Calculated properties

| crystal | space group | system | method | result | measured |
|---|---|---|---|---|---|
| tetragonal CaHf2N4Sr | No. 99 | +1.6% biaxial (001) strain at constant perpendicular cell length | r²SCAN | frequency of the lowest Γ-point optical mode (negative values denote imaginary frequencies) -81.45 cm-1; ε_∞ (isotropic average) 5.999; long-wavelength refractive index n_∞ averaged over polarisation directions 2.449; birefringence n_∥ − n_⊥ relative to the optic axis 0.027 | - |
| wurtzite aluminum phosphide | - | - | PBEsol+D3 | computed band-gap energy 1.83 eV | AlP (zincblende, F-43m): band gap = 2.45 eV (298 K, indirect) |